Calculated properties

With rev-vdW-DF2, we obtain for the surface reaction TiH(NH₂)_ads → Ti(NH₂)_ads + H_ads on TiN(100), N/Ti termination a length of the breaking Ti-H bond in the transition state of 3.60 Å, a rigid-slab imaginary frequency at the first-order saddle point, given as a positive number of 444 cm^-1, a net charge on the adsorbate at the saddle point (Bader partitioning) of -0.17 e and a ΔE_ZPE‡ for the forward reaction of -0.07 eV.